- Sb2S3 (antimony trisulfide), atomically thin sheet: PBE ionization energy 5.92 eV